Within r²SCAN, neutral lithium in an interstitial position in CaMg6ZnO8 (P4/mmm, #123) (32-atom cell) (remark: doubtful) is found to have a total magnetization of the cell of 0.111 μB and a max. atomic spin moment ms of 0.037 μB.